DFT-PBEsol run on TiNiSi4 (P4/mmm) finished: resistivity ρ at 300 K = 15 μΩ-cm
rMS-RPBEl run on Pt2AgZn (P4/mmm) finished: ΔE_f = -0.3 eV atom⁻¹